Crystal	Symmetry	Case	Functional	Remark	Electron effective mass [electron masses]
PtS2	-	ultrathin sheet, +2% equibiaxial in-plane strain	PBE+SOC	-	0.41
NaCl-type CaSe	-	uniaxial strain ∥ [110]: -0.75%	DFT-PBE	doubtful	0.40
YSc2InN4	I4/mmm	-1.6% uniaxial strain along [110]	DFT-PBEsol	-	0.31
tetragonal Mg3Cd2O5	I4/mmm	-	DFT-PBE	-	0.21
orthorhombic Ga3Al3Sb4As2	Pmm2	-	DFT (r2SCAN)	-	0.13
Ga3Al2As5	R3m	-	DFT (LDA)	-	0.06
rhombohedral La2ZnTiO6	R-3	-	DFT-PBEsol	doubtful	1.91
tetragonal Al4P3As	I-42m	-	mBJ	-	0.35
K4AgAuBi2	C2/m	+1% biaxial strain in the (100) plane, other dimensions held	DFT-PBEsol	-	0.21
tetragonal B2NP	P-4m2	-	PBE+D3(BJ)	-	0.27
orthorhombic Cs2Pb2Cl3I3	Pmm2	0.5 GPa	DFT-PBE	-	0.26
InB5N6	Amm2	-	GFN1-xTB (tight binding)	doubtful: it relaxed to a cell whose proportions differ from the given one's by over 8%	0.47
orthorhombic GeSi2O6	C222	(100) plane strained biaxially by +3.6%, remaining dimensions unchanged	DFT (r2SCAN)	-	0.52
SrLaGaO4	I4mm	+0.75% biaxial strain in the (110) plane	PBE+D3	-	0.71
SnBiSbTe4	-	ultrathin sheet, +3% equibiaxial in-plane strain	WC	-	0.10
trigonal CdPbTe2	P3m1	-	optB88-vdW	-	0.16